DFT results

When CrFe3 [Pm-3n] is calculated with RPA@PBEsol (remark: doubtful: it includes the strain energy of another functional's geometry), the heat of formation is 0.05 eV per atom.
We ran optB88-vdW on Bi2InS4Cl [C2/m, #12] (remark: doubtful: it includes the strain energy of another functional's geometry) and found that its heat of formation is -0.72 eV per atom.
We ran r²SCAN on Pb5S2SeTe2 [I4mm, #107] (under biaxial strain of +2% in the (110) plane) and found that its E(ε) − E(0) is 6.552 meV per atom and its mean biaxial stress (tension positive) is 1.613 GPa.
We ran GGA-PBEsol on AgIn5 [Cmmm, #65] and found that its calculated electronic band gap is 0.00 eV.